Calculated properties

MoNi$_{2}$ (Cmcm), (001) slab, d$_{slab}$ = 4.2 Å by SevenNet-0 (machine-learned potential) → surface energy γ 1.80 J m⁻²
RbScO$_{2}$, (110)-oriented film, ~10 Å thick, indexed on the ordered crystal's axes by DFT-HSE06 → calculated minimum direct energy gap 3.949 eV
ZrSe$_{2}$Br$_{2}$ (P$\bar{1}$), neutral bromine self-interstitial (Br$_{i}$), 30 atoms/cell by r2SCAN+D3(BJ) → displacement d$_{max}$ of the most displaced host atom 0.389 angstrom
In$_{4}$AlAsSb$_{4}$ (Imm2), (010) slab, d$_{slab}$ = 9.0 Å by DFT-PBEsol → calculated band gap E$_{g}$ 0.63 eV
Mo$_{4}$Rh$_{5}$Zn (P4/mmm), (101) slab, d$_{slab}$ = 5.4 Å by DFT-HSE06 (remark: doubtful: it includes the strain energy of another functional's geometry) → surface energy γ 2.77 J m⁻²
1T-hafnium ditelluride, substitutional antimony on the tellurium site (SbTe), 1-in-18 replacement by optB88-vdW (remark: doubtful: it includes the strain energy of another functional's geometry) → energy of substitution 1.28 eV
Cd$_{6}$HgS$_{6}$Se (R3m), neutral sulfur vacancy defect (VS) (site 2 of 6), 42-atom cell, μ$_{i}$ = μ$_{i}$(pure element) by DFT-HSE06 (remark: doubtful: it includes the strain energy of another functional's geometry) → E$_{f}$ 2.80 eV
HfTiTa$_{2}$Ge$_{2}$ (I4mm), (100) slab, d$_{slab}$ = 5.7 Å by mBEEF (remark: doubtful: it includes the strain energy of another functional's geometry) → surface energy γ 2.36 J m⁻²